First-principles data

L12 Zn₃Nb | r2SCAN | phonon cut-off frequency ν_max 252 cm⁻¹ | phonon band centre 166 cm⁻¹ | Debye temperature from the mean phonon frequency 318 K | widest phononic band gap 0 cm⁻¹ | vibrational zero-point energy 30.8 meV atom⁻¹ | gravimetric heat capacity at constant volume (298 K) 0.326 J/g·K
Am₂Ge₂O₇ (space group Fd3̄m) | r2SCAN | phonon cut-off frequency ν_max 709 cm⁻¹ | phonon band centre 348 cm⁻¹ | Debye temperature from the mean phonon frequency 667 K | widest phononic band gap 0 cm⁻¹ | vibrational zero-point energy 64.6 meV atom⁻¹ | gravimetric heat capacity at constant volume (298 K) 0.286 J/g·K